DFT results

Task: estimate the the study of a defect (r2SCAN, against HSE06's band edges) result for the Ru interstitial (Ruᵢ) in MgSiO₃ (magnesium metasilicate) [Pbcn].
Answer: defect's formation energy in mid-gap, under the growth that favours it 6.02 eV and mid-gap cost of interstitial Ru from its element 6.02 eV

Q: What does DFT-r2SCAN give for the (201) surface of CaPt2AlSi [P4/nmm]?
A: The work function is 3.7 eV.

Task: estimate the DFT-r2SCAN result for Fe-langasite TaFe₃Sr₃Si₂O₁₄.
Answer: shear modulus 39 GPa and Young's modulus 103 GPa

Q: What does DFT (LDA) give for the (011) facet of Sn₂Ta [Fddd]?
A: The surface energy is 1.4 J/m².

Task: estimate the r2SCAN, with faces that a learned potential relaxed and DFT didn't result for SrSi4O9 [P-6c2] (face: (1 1 2)).
Answer: formation energy of a 5 nm particle, from slabs that a learned potential relaxed and DFT didn't -2.926 eV per atom

Task: estimate the DFT-r2SCAN result for NiLa₄LiO₈ [Cmmm].
Answer: shear modulus 82 GPa and Young's modulus 208 GPa

Task: estimate the DFT-r2SCAN result for In₆Ni₄Y [I4̄2m].
Answer: mean energy of a set of vacancies 1.51 eV

Q: What does r2SCAN+rVV10 give for CrPrCaO₄ [Cmc2₁] (remark: 4f moments left out)?
A: The net moment is 0.0 μB per atom.

Q: What does DFT-r2SCAN give for the (102) facet of NbRbN₂ [Pbca]?
A: The surface energy is 1.3 J/m².

Task: estimate the DFT-r2SCAN result for HfZrN [Pmn21].
Answer: volume 16 Å³ per atom

Task: estimate the the free ion's multiplets result for Sm3ThAs4 [Cmmm].
Answer: free f ion's effective moment at 300 K 1.6 μB

Q: What does r2SCANh give for Mg4Ti5SiO16 [Cm]?
A: The calculated band gap is 3.8 eV.

Q: What does the study of doping limits (r2SCAN, against HSE06's band edges) give for Sb₆O₈Te [R3̄]?
A: The p-type doping limit above the valence-band top is 1.00 eV.

Task: estimate the DFT-r2SCAN result for ScCu17Ag [R3m].
Answer: volume 13 Å³ per atom

Q: What does DFT-r2SCAN give for Ta₁₁LiSi₂₄ [C2]?
A: The bulk modulus is 183 GPa.

Task: estimate the DFT-r2SCAN result for the (12-31) surface of Ta7Ru6B8 [P6/m].
Answer: work function 4.6 eV

Q: What does B3LYP give for Bi₈Lu₇CaO₃₂ [P1] (remark: the magnetic order is undecided)?
A: The net moment is 0.0 μB per atom.

Q: What does DFT-r2SCAN give for the (301) facet of AlNi₈ [I4/mmm] (slab: large)?
A: The adsorption energy of O by r2SCAN is -0.382 eV.

Task: estimate the DFT-r2SCAN result for the (100) facet of GaCu₂Te₃ [Imm2].
Answer: surface energy 0.4 J/m²

Q: What does a search for hops corrected in HSE06 (with a learned potential, which alone relaxed some or all structures) give for PbGe2O6 [P-31m]?
A: The migration barrier for O by vacancies along the easiest path, by HSE06 is 1.44 eV.

Task: estimate the r2SCAN+U+rVV10 result for the (100) facet of Mn₂SiO₄ (manganese(II) orthosilicate) [Pnma].
Answer: semilocal electron affinity 2.00 eV and semilocal ionisation energy 4.74 eV

Q: What does r2SCAN+rVV10 give for the (101̄) facet of Nb₉O₂₅As [C2]?
A: The semilocal electron affinity is 4.92 eV and the semilocal ionisation energy is 7.66 eV.

Task: estimate the r2SCAN+rVV10 result for the (021) facet of ZrHf₂O [Cc].
Answer: surface energy 2.2 J/m²

Q: What does r2SCANh give for Zn₁₅PbSi₈O₃₂ [P1]?
A: The calculated band gap with spin-orbit coupling is 3.44 eV, the density is 4.51 g/cm³ and the energy above competing phases is 40 meV/atom.